DFT results

revPBE predicts that ScInN2 (R-3m) (-4.5% uniaxial strain along [0001]) has a calculated VBM–CBM gap of 2.0 eV.